r2SCAN predicts that Ni2Ir3Fe [Cmmm] has a density of 16.34 g/cm³, a mean distance to the nearest neighbour of 2.584 Å, a lattice constant a of 3.795 Å, a lattice constant b of 11.30 Å, a lattice constant c of 3.553 Å and a mean distance from the Ir site to its 12 nearest neighbours of 2.621 Å.
mBEEF predicts that W3VZr2 [P4/mmm] has a theoretical band gap of 0.00 eV.
PET-OMat-S (machine-learned potential) gives LiCaGe [P63/mmc] a lowest optical phonon at the zone centre (negative if imaginary) of 17.45 cm⁻¹.
r2SCAN gives Al4Zr3 [Immm] a volume of 18.9 Å³/atom.
PBEsol+DMFT predicts that Cr3V3Ge2 [R32] has a largest lasting moment of a d shell in the paramagnet of 0.171 μB, a largest instantaneous moment of a d shell of 1.972 μB and a mass enhancement of the quasiparticles of 1.265.
r2SCAN gives SnPb5STeSe4 [Cm] (remark: doubtful: it includes the strain energy of another functional's geometry) an energy of formation of -0.58 eV/atom.
HSE06 predicts that CdCu4Si2S7 [C2] has a theoretical smallest direct gap of 2.455 eV.
WC gives HfO2 [Pa-3] (remark: doubtful) a hole mass (harmonic mean over directions) of 1.062 m_e.
rev-vdW-DF2 predicts that TiZrHf2Se8 [P2] has a volume of 24.1 Å³/atom.
PBEsol gives SnS2 [Fd-3m] (at p = 1 GPa) a mean electron mass of 0.38 m_e.
PBEsol predicts that CoFe5MnGe [P2/m] (+3% isotropic strain within the (100) plane) has a spin polarisation near the Fermi level of 0.21 %, a largest spin moment on one atom of 2.448 μB, an energy relative to the unstrained cell of 25.39 meV/atom and a mean in-plane stress, positive in tension of 11.44 GPa.
WC gives TiTa2Ge [Cmcm] (remark: doubtful: it includes the strain energy of another functional's geometry) an energy of formation of -0.20 eV/atom.